gaseous benzotriazole
functional: ωB97X-D3(BJ)
shortest N–N bond distance: 1.278 angstrom
largest bonded N–N distance: 1.349 angstrom